Simulation summary

A Ta_Zr-Sr_Zr pair in m-zirconium dioxide (q = -1) was studied in r2SCAN, where its Bader charge of one O atom 1.3 Å from the defect center equals -1.25 e, its Bader charge of one O atom 1.4 Å from the defect center equals -1.23 e, its Bader charge of one O atom 2.4 Å from the defect center equals -1.26 e, its partial charge q from Bader analysis of one O atom 2.7 Å away from the defect center, the lower in signed value of 2 types there equals -1.35 e, its Bader charge on a single O atom at 2.7 Å from the defect centre, the higher of 2 distinct values there equals -1.28 e and its Bader charge of one O atom 2.9 Å from the defect center equals -1.34 e.
Within r2SCAN, Ba on Hf's site next to Ti on Hf's site in monoclinic HfO2 (space group P21/c) (charge -2) is found to have a Bader charge of one O atom 3.3 Å from the defect center of -1.33 e, an O Bader charge averaged over 3 atoms of the type with the lower signed value among 2 types 3.4 Å from the defect center of -1.31 e, a Bader charge on a single O atom at 3.4 Å from the defect centre, the higher of 2 distinct values there of -1.28 e, a Bader charge of one O atom 3.8 Å from the defect center of -1.34 e, a Bader charge of one O atom 4.1 Å from the defect center of -1.35 e and a Bader charge of one O atom 4.4 Å from the defect center of -1.35 e.
Within r2SCAN on r2SCAN+rVV10 geometries, a surface O atom (bonded to 3 La, and to Al of the adsorbate; 0.8 Å below the adsorbate-free surface's top heavy atom) beside the adsorbed product of the step O-AlEt2* + H2O → O-AlEt(OH)* + C2H6 (earlier: AlEt3 monomer binds at O-H and loses Et as C2H6) on hydroxylated hexagonal La2O3(0001), with 10.0 OH per nm² (coverage 0.83 per nm²) (remark: one of several forms of this termination; the surface is metastable, as it has a lower form; the product may have lower forms) is found to have an atoms-in-molecules (AIM) charge on O in the ground state of -1.52 e.
Within r2SCAN on r2SCAN+rVV10 geometries, an O atom (in CHFeO2; bonded to C and Fe; accepting an H bond from O; one of 2 alike) of the adsorbed product of the step O-Fe(C5H5)* + HCOOH → O-Fe(O2CH)* + CpH (earlier: FeCp2 binds at O-H and loses Cp as CpH) on α-cristobalite SiO2(101) with 4.9 single silanols per nm² (coverage 0.61 per nm²) (remark: the product may have lower forms) is found to have an atoms-in-molecules (AIM) charge on O in the ground state of -1.25 e and a CLS_max − CLS_min for O 1s over like atoms (initial state) of 0.06 eV.